Calculations on GaIn₃Te₄ [I422] (under biaxial strain of +2% in the (001) plane) with DFT (r2SCAN) yield a lattice constant a of 8.638 Å, a lattice constant c of 7.124 Å, a density of 5.776 g/cm³ and a strain normal to the (001) plane of -0.857 %.
With DFT (PBEsol), we obtain for AlIn₃N₄ [P3m1] a shear modulus (Hill average) of 61.12 GPa, a Young's modulus (Hill average) of 161.2 GPa, an elastic constant C11 of 229.6 GPa, an elastic constant C12 of 107.3 GPa and an elastic constant C13 of 96.30 GPa.
With MACE-MPA-0 (machine-learned potential), we obtain for HgB2TiO6 [R-3] a bulk modulus of 112 GPa.
With DFT (PBEsol), we obtain for PdLi₂C₂ [P3̄m1] a volume of 13 Å³ per atom.
With HSE06@PBE, we obtain for ZnBeO₂ [Pmn2₁] a calculated smallest direct gap of 4.078 eV.
With PET-OMat-S (machine-learned potential), we obtain for InBP₂ [P3̄m1] a formation energy of 0.3 eV per atom.
Calculations on K2LiV3F12 [R-3m] with PBE+U yield a volume of 16 Å³ per atom.
Calculations on ZnHgCd₂S₄ [P3m1] (ordered P3m1 structure with 30% unlike-atom pairs) with DFT (PBEsol) yield a formation energy of -0.5 eV per atom.